First-principles data

surface of amorphous HfO2, initially bare, where 2.5 O per nm² are each replaced by 2 Cl, recoil ejection of HfCl4 from the surface, whole HfCl4 group kicked away from the surface along its normal, ligands shared with neighbours included, 2 Hf-O and 4 Cl-Hf surface bonds, Hf 2.38 Å below the topmost atom, 1.19 nm² slab cell at 0 K | r2SCAN+rVV10 on r2SCAN geometries (remark: not checked against measurements; a learned potential made the glass) | frozen-atom removal energy (to take neutral HfCl4 far away with every atom frozen): 14.83 eV
H/Cu(111) at a coverage of 6.1 atoms/nm², recoil ejection of Cu from the surface, kick along the outward normal to Cu, 9 Cu-Cu and 2 Cu-H bonds to the surface, 0.94 Å below the highest atom, 0.66 nm² cell at 0 K | RPBE on r2SCAN geometries (remark: the same calculation in r2SCAN missed its lab check on differences between elements' cohesive energies) | frozen-atom removal energy (to take neutral Cu far away with every atom frozen): 3.85 eV
one-layer MoS2 bearing 5.7 added O atoms per nm², recoil ejection of SO2 from the surface, SO2 kicked collectively along the outward normal, 2 S–O + 1 S–Mo bonds to the surface, S depth 1.18 Å below the top atom, cell area 1.40 nm², 0 K | PBEsol on r2SCAN geometries (remark: not checked against measurements) | frozen-atom removal energy (to take neutral SO2 far away with every atom frozen): 5.39 eV
S/Mo(110) at a coverage of 4.8 atoms/nm², recoil ejection of MoS from the surface, collective kick of the MoS unit (shared ligands in) along the surface normal, outward, 10 Mo–Mo, 1 Mo–S and 2 S–Mo bonds to the surface, Mo at −1.74 Å relative to the highest atom, 0.84 nm² cell, 0 K | r2SCAN+rVV10 on r2SCAN geometries (remark: the same calculation in r2SCAN missed its lab check on differences between elements' cohesive energies) | frozen-atom removal energy (to take neutral MoS far away with every atom frozen): 10.78 eV
initially bare Al(111), then modified (added F: 7.3 per nm²), recoil ejection of F from the surface, kick along the outward normal to the F atom, which has 1 F-Al bond to the surface and is outermost, 0.83 nm² cell at 0 K | PBEsol on r2SCAN geometries (remark: the same calculation in r2SCAN missed its lab check on differences between elements' cohesive energies) | frozen-atom removal energy (to take neutral F far away with every atom frozen): 7.24 eV
rearranged form of amorphous Al2O3 with OH, recoil ejection of OH from the surface, kick along the outward normal to the group OH as a whole, which has 1 O-Al bond to the surface and whose O lies 0.41 Å below the highest atom, 1.11 nm² cell at 0 K | r2SCAN+rVV10 on r2SCAN geometries (remark: not checked against measurements; a learned potential made the glass) | frozen-atom removal energy (to take neutral OH far away with every atom frozen): 6.29 eV
clean Si(100)-p(2×2) buckled-dimer surface after addition of 13.5 Cl atoms per nm², recoil ejection of SiCl3 from the surface, entire SiCl3 fragment knocked perpendicularly away from the surface, initially held by 1 Si–Si bond with its Si atom 1.88 Å lower than the highest atom, lateral cell area 1.18 nm², 0 K | r2SCAN+rVV10 on r2SCAN geometries (remark: the same calculation in r2SCAN missed its lab check on differences between elements' cohesive energies) | frozen-atom removal energy (to take neutral SiCl3 far away with every atom frozen): 3.03 eV
initially bare β-Si3N4(10-10), then modified (2 N replaced by 3 O: 6.0 per nm²), recoil ejection of SiO from the surface, kick along the outward normal to the group SiO as a whole with ligands that it shared with its neighbours, which has 3 Si-O and 1 O-Si bonds to the surface and whose Si lies 2.42 Å below the highest atom, 1.32 nm² cell at 0 K | r2SCAN meta-GGA (remark: not checked against measurements) | frozen-atom removal energy (to take neutral SiO far away with every atom frozen): 17.29 eV
hydroxylated anatase TiO2(001), with 4.7 terminal OH per nm², recoil ejection of H from the surface, kick along the outward normal to the H atom, which has 1 H-O bond to the surface and is outermost, 1.28 nm² cell at 0 K | r2SCAN+rVV10 on r2SCAN geometries (remark: not checked against measurements) | frozen-atom removal energy (to take neutral H far away with every atom frozen): 5.34 eV
initially bare monoclinic ZrO2(-111), then modified (O replaced by 2 Cl: 0.8 per nm²), recoil ejection of Cl from the surface, kick along the outward normal to the Cl atom, which has 2 Cl-Zr bonds to the surface and lies 0.16 Å below the highest atom, 1.33 nm² cell at 0 K | r2SCAN+rVV10 on r2SCAN geometries (remark: not checked against measurements) | frozen-atom removal energy (to take neutral Cl far away with every atom frozen): 5.62 eV
wurtzite ZnO(10-10), initially bare, with O replaced by 2 Cl at 1.5 per nm², recoil ejection of ZnCl from the surface, ZnCl (bridging ligands included) kicked normal to and out of the surface, 2 Zn-O, 1 Zn-Cl and 2 Cl-Zn bonds to the surface, Zn lying 2.85 Å below the top atom, 1.34 nm² lateral cell, 0 K | r2SCAN meta-GGA (remark: not checked against measurements) | frozen-atom removal energy (to take neutral ZnCl far away with every atom frozen): 7.08 eV
initially clean Ge(100)-p(2×2) (asymmetric dimers) with 0.8 HCl/nm² added, recoil ejection of H from the surface, H coordinated to 1 Ge of the surface, topmost atom 0.52 Å higher, H kicked straight out along the normal, lateral cell area 1.28 nm², 0 K | HSE06 on r2SCAN geometries (remark: the same calculation in r2SCAN missed its lab check on differences between elements' cohesive energies) | frozen-atom removal energy (to take neutral H far away with every atom frozen): 3.12 eV